Computed values

HISS predicts that a (11-20)-oriented rhombohedral NbTaCr2C4 surface [R-3m, no. 166] (6.1 Å thick film) has an electronic DOS in a window of about ±0.2 eV centered on the Fermi energy of 0.196 states/eV per atom, a spin polarization near E_F of 73.23 % and a maximum atom-resolved spin moment of 2.920 μB. r2SCAN+SOC gives a (101)-oriented tetragonal IrRu2Si3 surface [P4/mmm, no. 123] (8.4 Å thick film) an electronic DOS in a window of about ±0.2 eV centered on the Fermi energy of 0.398 states/eV per atom. DFT-LDA gives a (100)-oriented tetragonal IrCuLaGe2 surface [I-4m2, no. 119] (6.3 Å thick film) an electronic DOS in a window of about ±0.2 eV centered on the Fermi energy of 0.524 states/eV per atom. DFT (PBEsol) gives a (010)-oriented orthorhombic AlZn2Rh3 surface [Cmmm, no. 65] (18.9 Å thick film) an electronic DOS in a window of about ±0.2 eV centered on the Fermi energy of 0.413 states/eV per atom. HSE06 hybrid DFT gives rhombohedral RhIr2Sc4 [R-3m, no. 166] an electronic DOS in a window of about ±0.2 eV centered on the Fermi energy of 0.525 states/eV per atom. HISS predicts that a (100)-oriented monoclinic Ni8Co4Fe surface [C2/m, no. 12] (11.6 Å thick film) (remark: doubtful: the cells may be in different spin or electronic states, so their differences needn't come from the stated change) has an electronic DOS in a window of about ±0.2 eV centered on the Fermi energy of 0.158 states/eV per atom, a spin polarization near E_F of 32.10 % and a maximum atom-resolved spin moment of 3.240 μB. HSE06 hybrid DFT predicts that a (101)-oriented tetragonal PdSr2 surface [I4/mcm, no. 140] (12.7 Å thick film) has an electronic DOS in a window of about ±0.2 eV centered on the Fermi energy of 0.493 states/eV per atom. rev-vdW-DF2 predicts that a (110)-oriented orthorhombic NbTiSi4 surface [F222, no. 22] (8.3 Å thick film) has an electronic DOS in a window of about ±0.2 eV centered on the Fermi energy of 0.481 states/eV per atom. r2SCAN meta-GGA predicts that tetragonal AlPt2ScCa [I-4m2, no. 119] has an electronic DOS in a window of about ±0.2 eV centered on the Fermi energy of 0.507 states/eV per atom. HSE06 hybrid DFT predicts that the (100) surface of SrMgPdGe2 [I-4m2] (4.3 Å film) (remark: doubtful) has an electronic DOS in a window of about ±0.2 eV centered on the Fermi energy of 0.401 states/eV per atom. HSE06 hybrid DFT predicts that a (110) film of GdPtSi (about 7 Å thick, with Ni for the outermost Pt) has an electronic DOS in a window of about ±0.2 eV centered on the Fermi energy of 0.396 states/eV per atom, a spin polarization near E_F of 16.28 % and a maximum atom-resolved spin moment of 7.161 μB. HSE06 hybrid DFT predicts that a (010)-oriented orthorhombic Al4AuPdY2 surface [Amm2, no. 38] (10.9 Å thick film) has an electronic DOS in a window of about ±0.2 eV centered on the Fermi energy of 0.273 states/eV per atom. DFT (PBEsol) predicts that a (100)-oriented orthorhombic CuSrO2 surface (5.4 Å thick film) has an electronic DOS in a window of about ±0.2 eV centered on the Fermi energy of 0.317 states/eV per atom. HISS gives a (100)-oriented tetragonal Pt4Mo surface [I4/m, no. 87] (6.2 Å thick film) an electronic DOS in a window of about ±0.2 eV centered on the Fermi energy of 0.646 states/eV per atom. r2SCAN meta-GGA predicts that a (010)-oriented orthorhombic In4Pd2YLa surface [Amm2, no. 38] (9.1 Å thick film) (remark: doubtful) has an electronic DOS in a window of about ±0.2 eV centered on the Fermi energy of 0.498 states/eV per atom. HSE12s gives the (110) surface of ScTi4Rh5 [P4/mmm] (8.4 Å film) an electronic DOS in a window of about ±0.2 eV centered on the Fermi energy of 0.454 states/eV per atom.